Simulation summary

GaF3 in R-3m | HSE06 (remark: doubtful) | direction-averaged hole mass mh (harmonic mean): 2.395 mₑ
Ga2Te5 in I4/m | PBEsol+D3(BJ) | direction-averaged hole mass mh (harmonic mean): 0.173 mₑ
Zn4SSe2Te in R3m | r2SCAN+D3(BJ) | direction-averaged hole mass mh (harmonic mean): 0.303 mₑ
Ca2AgGaSe4 in I-42m | HSE06 | direction-averaged hole mass mh (harmonic mean): 2.095 mₑ | Hill shear modulus: 7.10 GPa | Hill Young's modulus EH: 20.12 GPa | single-crystal elastic constant C11: 46.25 GPa | single-crystal elastic constant C12: 36.78 GPa | single-crystal elastic constant C13: 36.64 GPa